[r²SCAN] OsAl [Pm-3m, No. 221], Cu substitutional on Os (Cu_{Os}), element-rich limits at μi = μi(pure element) or where a vacancy formation energy reaches zero, other compounds neglected (remark: not checked against measurements): Cu impurity formation energy in the Os-rich limit, referenced to bulk Cu = 0.08 eV, Cu impurity formation energy in the Al-rich limit, referenced to bulk Cu = -0.80 eV
[transition-state theory on rev-vdW-DF2 with r²SCAN+rVV10's prefactor] single Ga adatom on F-terminated Si(111) (one F per surface Si atom) (remark: the same calculation in r2SCAN+rVV10 missed its lab check on barriers; an idealized termination): hopping rate per path in the easiest direction at 25 °C = 3.4e+10 s⁻¹
[RPBE ΔSCF on r²SCAN+rVV10 geometries] bare (110)-oriented tantalum surface, C atom (in C2H4; bonded to 2 H and C, and to 2 Ta of the surface; one of 2 alike) of the adsorbed product of the step Et* → CH2=CH2* + H* (earlier: Et is adsorbed alone), coverage = 0.81/nm2 (remark: the product may have lower forms): C 1s core-level binding energy (CLBE, Fermi-level reference, aligned to one measured peak) = 284.15 eV
[r²SCAN+rVV10] parallel bilayer of MgBr2 on HfSe2 with its upper layer shifted 7/12 of the cell's long diagonal from AbC CaB stacking, site labels read bottom to top with capitals for anions, layers strained to one common lattice, AbC AbC stacking at 1/3 (remark: not checked against measurements): ΔE relative to AbC AbC stacking = 13.03 meV per unit cell, van der Waals gap (distance between facing atomic planes) = 3.348 Å, electrostatic potential step Δφ across the slab (vacuum above minus below) = 76.3 mV
[DD-r²SCAN] InGaZnO4 [P2/m, No. 10], Ga–vacancy defect pair (Ga_{Zn}–Va_{In}), cation-ordered structure, In site coordinated by 6 O, average distance 2.19 Å, total magnetic moment 2 μB for q = +2 and 1 μB for q = +1 (remark: the same atoms are lower as another defect): ΔQ in the one-dimensional configuration coordinate diagram (+2/+1) = 3.01 amu^½ Å, largest atomic displacement between the +2 and +1 charge states = 0.20 Å
[rev-vdW-DF2//r²SCAN+rVV10] Ge(110) with one H on every top Ge atom after H→Br exchange of 2.2 per nm², surface unit cell of 1.36 nm² (remark: r2SCAN+rVV10 missed its lab check on level shifts): ΔE_vac vs. the unmodified surface (referenced to the potential deep in the slab) = 0.62 eV
[harmonic transition-state theory on rev-vdW-DF2] the reaction (CH3)2NNH2* + O* → CH3N(CH2)NH2* + OH* on Ru(0001) precovered with 9.8 O per nm², 1.02 nm² cell (remark: this method missed its lab check on clean surfaces' barriers; may be too fast, as any rise to the separated fragments isn't counted): base-10 logarithm of the per-site forward rate constant in s⁻¹ at 200 °C and unit coverages = 1.9, base-10 logarithm of the per-site forward rate constant in s⁻¹ at 300 °C and unit coverages = 4.0, base-10 logarithm of the per-site forward rate constant in s⁻¹ at 400 °C and unit coverages = 5.5
[one-shot HSE06 on r²SCAN+rVV10 orbitals and geometries] substrate-free cubic CeO2 film (Fm-3m fluorite phase, (100) orientation, 4 cation layers), without adsorbed species (remark: not checked against measurements): E_surf (mean of both faces) = 1.46 J/m2, energy referenced to bulk c-fluorite (Fm-3m) = 672.3 meV per cation
[optB86b-vdW on r²SCAN geometries] Ru2Al3 [I4/mmm, No. 139], Mo diffusion by exchange with a vacancy, Ru-site species + V_Ru pair, chemical-potential range cut off by elemental precipitation or spontaneous vacancies, stability against other compounds not imposed (remark: the same calculation in r2SCAN missed its lab check; an upper bound; diffusion in real samples may be far faster): activation energy for diffusion including vacancy formation in the ruthenium-rich limit = 5.18 eV, activation energy for diffusion including vacancy formation in the aluminum-rich limit = 3.51 eV
[rev-vdW-DF2] hydroxylated α-cristobalite SiO2(101) (single silanols, 4.9 OH/nm²), band of the Si-O stretch of OH bonded to Hf and Si (one mode per cell) at the reacting site after the step O-H* + Hf(NEtMe)4 → O-Hf(NEtMe)3* + HNEtMe, 1.6 nm² supercell (remark: not checked against measurements; the product may have lower forms): integrated IR absorption intensity per cell, polarised along the surface normal = 37 km/mol
[RPBE on r²SCAN geometries] NiSi2 [Fm-3m], Ge on Ni's site, rich limits set by the pure elements or spontaneous vacancies, ignoring other compounds (remark: not checked against measurements): Ge impurity formation energy in the Ni-rich limit, referenced to bulk Ge = 3.60 eV, Ge impurity formation energy in the Si-rich limit, referenced to bulk Ge = 2.66 eV
[RPBE] nickel adatom on zinc (0001) (remark: the same calculation in r2SCAN+rVV10 missed its lab check on metal adatoms; the adatom is partly embedded, or the surface buckles under it): E_ads (vs. isolated atom, negative = bound) = -2.541 eV